compound	symmetry	system	method	remark	result
Sc4CSe3	#65	point defect V_Sc (q = 0) (12-fold site), 32-atom cell	r²SCAN	doubtful: a label or description may not fit the structure that was computed	average outward displacement of the defect's nearest neighbors 0.266 angstrom
SrGe2Sb2	#12	-	N12	-	bulk modulus 40 GPa
HfN	#194	-	GGA-PBEsol	doubtful	average Fermi velocity 5.337 10⁵ m/s
KVHFCl2	#47	-	HSE	-	largest on-site spin moment 1.878 μB
CaLa5	P4/mmm	Hf substituting for Ca, 1 in 4	GGA-PBEsol	-	ΔE_sub 1.0 eV
NaAlSe2	I-42d	-	GGA-PBEsol	-	hole effective mass (harmonic mean over directions) 0.549 m0; C11 67.47 GPa; C12 25.55 GPa; C13 26.70 GPa; C33 24.17 GPa
Ca2Ag2Al3Ga3	#5	-	PET-MAD-S 1.6 (machine-learned potential)	-	bulk modulus 66 GPa
PtPd2Al	#69	point defect Al_Pd (q = 0) (12-fold site), 32-atom cell, from the pure elements	GGA-PBEsol	-	defect formation enthalpy ΔHf -1.3 eV